Simulation summary

Formula & Space group & Case & Theory & Remark & Calculated energy band gap [eV] \\
\hline
IrCu intermetallic & C2/m & (100) surface, 10.7 Å thick film & r2SCAN+SOC & - & 0.0 \\
Ag2BrCl3 & Pm & sheet, 5 layers & v2-sregTM & - & 0.0 \\
NbIrCo intermetallic & P6$_{3}$/mmc & (10$\bar{1}$0) surface, 10.9 Å thick film & LDA & - & 0.0 \\
titanium hafnium niobium carbide (TiHf$_{2}$NbC$_{4}$) & R3m & (11$\bar{2}$0) surface, 6.4 Å thick film & HSE06 & - & 0.0 \\
ScHfRuCo intermetallic & F$\bar{4}$3m & (110) surface, 4.4 Å thick film & HISS+SOC & - & 0.0 \\
WCu$_{4}$Al$_{3}$ intermetallic & - & (110)-oriented film, about 8 Å thick, with iridium in place of the outermost aluminum & HSE06 & - & 0.0 \\
WRh$_{8}$ intermetallic & - & (110)-oriented film, approx. thickness: 11 Å, orientation: {100} (parent cubic basis), substitution: Pd for outermost Rh & LDA & - & 0.0 \\
Co2NiGa3 & P4/mmm & - & HISS & - & 0.0 \\
Y$_{4}$CS$_{3}$ & I4/mmm & (100) surface, 13.4 Å thick film & r²SCAN & - & 0.0 \\
CdMgCa$_{2}$Sr$_{2}$P$_{4}$ & Cm & - & DSH & - & 2.0 \\
HfZrIrGa$_{3}$ intermetallic & R3m & - & HSE06 & - & 0.0 \\
CoPt$_{2}$Cu intermetallic & R$\bar{3}$m & - & BEEF-vdW & - & 0.0 \\
Mg$_{5}$Pt$_{3}$ intermetallic & I4/mcm & (101) surface, 9.4 Å thick film & HISS & - & 0.0 \\
Ta2S3 & - & (110) film, about 11 Å thick, with Mo for the outermost Ta & v2-sregTM & - & 0.0 \\
CoVS3 & P21/m & (100) surface, 17.5 Å film & GAM & - & 0.0 \\
SiSb$_{2}$Te$_{4}$ & R$\bar{3}$m & - & rev-vdW-DF2 & doubtful: the gap is so narrow that the bands may be crossed or inverted & 0.1 \\